{"compound": "Ga1 Mn2 Zn1", "space_group": "P4/mmm, no. 123", "system": "neutral gallium monovacancy, 32-atom cell, from the pure elements", "method": "r²SCAN", "formation energy [eV]": 2.06}
{"compound": "Hf10Ga6C", "space_group": "P-31m", "system": "neutral Hf-on-Ga antisite, 34-atom cell, from the pure elements", "method": "GGA-PBEsol", "formation energy [eV]": 2.45}